SrReCl$_{6}$ [R-3]; r2SCAN+rVV10; volume per atom 26.2 Å3/atom
SnIrS$_{3}$ [P2$_{1}$/m], Ir-193 Mossbauer data; r2SCAN+rVV10; δ(Ir) relative to metallic Ir -0.68 mm/s